When C incorporated on the O sublattice (site 1 of 5) in triclinic CaGe2O5 (substituted fraction x = 1/20) is calculated with r²SCAN, the net spin magnetic moment per cell is 2 μ_B and the maximum spin magnetic moment on a single atom is 1.141 μ_B.

We ran PET-OMat-S (machine-learned potential) on Si incorporated on the Al sublattice (12-fold site) in Al3C (R-3m, no. 166) (substituted fraction x = 1/21) and found that its ΔE_sub is 0.50 eV.

We ran PBEsol on a film, in (110) orientation, of GaInLaY (about 8 Å thick, with thallium in place of the outermost indium) and found that its average nearest-neighbor distance is 3.130 Å, its height difference Δz between the highest and lowest atoms is 5.996 Å and its nearest-neighbour distance from a substitution site to the rest of the slab is 3.183 Å.

We ran HSE06 on As substituting for Te (next to 3 Hg and 1 Zn) in Hg3ZnTe4 (Amm2) (6.25% As) and found that its calculated maximum bandgap in the neighbourhood of the Fermi energy is 0.313 eV and its calculated highest occupied to lowest unoccupied eigenvalue gap is 0.000 eV.

When a neutral Sb antisite on the S site in Ba4S2Sb (P21/m, no. 11) (calculated in a cell of 28 atoms) is calculated with LDA, the DOS within ~0.4 eV of EF is 0.481 states/eV per atom.

When Al3As3GaSb (Amm2, no. 38) is calculated with r²SCAN+SOC (remark: doubtful: it includes the strain energy of another functional's geometry), the E_form is -0.46 eV per atom.

When the (11-20) surface of Sc3Zr (P-6m2, no. 187) (film thickness 9.8 Å) is calculated with HSE06, the DOS within ~0.2 eV of EF is 1.063 states/eV per atom.

When Al4Pd3Sr2Zn (P-4m2, no. 115) is calculated with r²SCAN, the DOS within ~0.4 eV of EF is 0.517 states/eV per atom.